formula & system & functional & remark & result \\
\hline
hydrogenated amorphous silicon carbon nitride (SiCN:H) with 39 at.% H (model composition Si36N22C28H54) & reaction Si-CH3 + NH3 → Si-NH2 + CH4 of one molecule with one Si-CH3 bond, at one 1.87 Å bond picked as typical, with the attacked Si bonded to 1 N and 3 C, and the leaving C to 3 H and 1 Si at angles of 105°, 113° and 116° to the bond, with the molecule beside it, before it reacts & r2SCAN+rVV10 & the glass is a bond-switching model & distance from the attacked Si to the leaving C 1.95 Å; distance from the attacked Si to the molecule's N 1.90 Å; distance from the molecule's N to the transferred H 1.02 Å; distance from the leaving C to the transferred H 2.38 Å \\
porous organosilicate glass (SiCOH) with a CH3:Si ratio of 2:3 (Si27C18O45H54 model) & reaction Si-CH3 + HF → Si-F + CH4 of one molecule with one Si-CH3 bond, at one 1.84 Å bond picked as typical, with the attacked Si bonded to 3 O and 1 C, and the leaving C to 3 H and 1 Si at angles of 110°, 111° and 112° to the bond, with the molecule beside it, before it reacts & r2SCAN+rVV10 & the glass is a bond-switching model & distance from the attacked Si to the leaving C 1.84 Å; distance from the attacked Si to the molecule's F 4.46 Å; distance from the molecule's F to the transferred H 0.95 Å; distance from the leaving C to the transferred H 4.54 Å \\